compound	symmetry	system	method	remark	result
NbCrN	P4/nmm	B substituting for N, 1 in 8	PET-OMAD-S (machine-learned potential)	-	substitutional energy 2.25 eV
YZr3N4	Cmmm	neutral N vacancy (next to 1 Y and 5 Zr), 32-atom cell	BEEF-vdW	-	DOS near E<sub>F</sub> (about ±0.4 eV) 0.297 states/eV per atom
Fe5CoPt4	Pmmm	-	EAM (force field)	-	lowest zone-center optical phonon frequency (negative if imaginary) 28.93 cm^-1
LiPF<sub>6</sub>(110) slab	Fm-3m, No. 225	thickness t = 12.9 Å	r2SCAN	-	ionization energy 9.68 eV
Mg<sub>2</sub>Lu Laves phase(10-10) slab	-	thickness t = 10.2 Å	PBEsol	-	surface energy 0.98 J/m2
Mn<sub>2</sub>Fe<sub>4</sub>Co	R3m, No. 160	-	PBEsol	doubtful	volume 10.2 Å³/atom
stannite Cu<sub>2</sub>ZnSnSe<sub>4</sub>	-	As<sub>Sn</sub> center, 1/5 substitution	r2SCAN	-	lattice parameter a 5.684 angstrom; c lattice constant 11.39 angstrom; avg. dopant–NN distance (4 neighbors) 2.552 angstrom; volume change per atom -0.429 %
ScCuSnS<sub>3</sub>	Cmc2<sub>1</sub>, No. 36	-	r2SCAN	-	calculated largest spacing between adjacent energy levels near the Fermi level 1.302 eV; calculated HOMO-LUMO energy gap ΔE<sub>HL</sub> 1.302 eV
Y<sub>2</sub>RhSn(100) slab	P2<sub>1</sub>/m, No. 11	thickness t = 17.4 Å	r²SCAN+D3(BJ)	-	DOS near E<sub>F</sub> (about ±0.2 eV) 0.628 states/eV per atom
BiTaO4	P-1	Zn substituting for Bi (site 2 of 2), 1 in 4	WC	doubtful: it includes the strain energy of another functional's geometry	substitutional energy 2.02 eV
Zr<sub>2</sub>CrIr<sub>2</sub>CuAl<sub>2</sub>	P-4m2, No. 115	neutral Vac<sub>Ir</sub> center (site 2 of 2), simulation box of 32 atoms	r2SCAN	-	average displacement of first-nearest-neighbor atoms away from the defect site -0.067 angstrom; maximum atomic displacement in the host lattice 0.167 angstrom
LaLuO<sub>3</sub>(10-11) slab	R-3, No. 148	thickness t = 9.6 Å	HSE12s	-	ionization energy 4.96 eV
Pt<sub>2</sub>Cu	-	(0001) thin film, ≈13 Å thick, Pt → Au substitution at the outermost Pt sites	PBEsol	doubtful	electron work function 5.08 eV
Na<sub>2</sub>FeSe<sub>2</sub>	Ibam, No. 72	-	HSE06	not the ground state; doubtful: the run may have ended in a false, metastable or unconverged electronic or spin state	calculated largest spacing between adjacent energy levels near the Fermi level 1.833 eV; calculated HOMO-LUMO energy gap ΔE<sub>HL</sub> 1.833 eV
CsNaCd<sub>2</sub>Sb<sub>2</sub>(11-20) slab	P-3m1, No. 164	thickness t = 12.1 Å	r²SCAN+D3(BJ)-ATM	-	ionization energy 3.74 eV
Sr<sub>5</sub>LuO<sub>12</sub>	Cm, No. 8	closely spaced dopants	HISS	-	calculated largest spacing between adjacent energy levels near the Fermi level 5.051 eV; calculated HOMO-LUMO energy gap ΔE<sub>HL</sub> 5.051 eV
Y<sub>6</sub>As<sub>2</sub>P<sub>3</sub>Bi	C2, No. 5	-	LAK	-	DOS near E<sub>F</sub> (about ±0.4 eV) 0.095 states/eV per atom
Al<sub>3</sub>GaGe<sub>4</sub>Se<sub>4</sub>	Pm, No. 6	-	rVV10	-	VRH shear modulus G 20.43 GPa; isotropic Young's modulus in the Voigt–Reuss–Hill (VRH) scheme 51.61 GPa; highest zone-center phonon frequency of the computed cell 380.4 cm^-1; alloy formation enthalpy from the R-3m parent compounds GaGeSe and AlGeSe -2.114 meV/atom; ν<sub>VRH</sub> 0.263
Ca4Zn2N2BiSb	Pm	-	HSE06	-	calculated E<sub>g</sub> 0.67 eV
Ti2PtSiGe	Pmc21	-	r2SCAN	-	density 8.550 g/cm³; mean nearest-neighbour distance 2.470 angstrom; lattice parameter a 3.829 angstrom; lattice constant b 6.308 angstrom; c lattice constant 6.297 angstrom; average nearest-neighbor distance around Si (CN = 9) 2.572 angstrom
Mg<sub>2</sub>Pd<sub>3</sub>Cu<sub>3</sub>	Pmmm, No. 47	neutral Mg<sub>Cu</sub> center (next to 4 Cu, 4 Mg and 4 Pd), simulation box of 32 atoms	BEEF-vdW	-	DOS near E<sub>F</sub> (about ±0.4 eV) 0.235 states/eV per atom
WMo<sub>2</sub>S<sub>4</sub>Te<sub>2</sub>	Cm, No. 8	freestanding sheet, 1L	rVV10	-	calculated E<sub>g</sub> 1.37 eV
MoCu	P4/mmm, No. 123	-	LDA	-	volume 13.1 Å³/atom
Hf<sub>4</sub>ZrTiN<sub>6</sub>	P-1, No. 2	Cl<sub>N</sub> center (next to 6 Hf), 1/12 substitution	HSE06	-	DOS near E<sub>F</sub> (about ±0.4 eV) 0.277 states/eV per atom